Computed values

| Crystal | Case | Functional | Remark | Result |
|---|---|---|---|---|
| amorphous Al2O3 with 7.2 OH per nm² | reaction MoF6 → MoF5* + F* at a full inhibitor layer of ethanol (bound by EtOH + OH* → C2H5O* + H2O; 5.4 per nm²), less one molecule per cell,, 1.11 nm² cell | r²SCAN+rVV10 | one patch of a glass that a learned potential made; the slab has a lower form | Bader partial charge on the reacting O atom in the transition-state structure -1.36 e; Bader partial charge on the reacting Al atom in the transition-state structure 2.60 e; Bader partial charge on the reacting Mo atom in the transition-state structure 3.10 e; Bader partial charge on the reacting F atom in the transition-state structure -0.86 e |
| single Au adatom on a freestanding 1T-HfS2 monolayer | - | HSE06 hybrid DFT | - | q at E_F = E_VBM + E_g/2 1 e; largest stable q (signed) 1 e; most negative stable charge state -1 e |